Computed values

Ag on P-terminated 2-atomic-layer ZnS on Si(110); r2SCAN; Schottky barrier height for electrons: 1.05 eV